MoIr2Al (space group P4/mmm) by PET-OMAD-S (machine-learned potential) (remark: without LO-TO splitting) → highest phonon wavenumber at q = 0 (without LO–TO splitting) 369 1/cm
HfFr4Te4 (space group I-42m, no. 121) by PBEsol (remark: without LO-TO splitting) → highest phonon wavenumber at q = 0 (without LO–TO splitting) 189 1/cm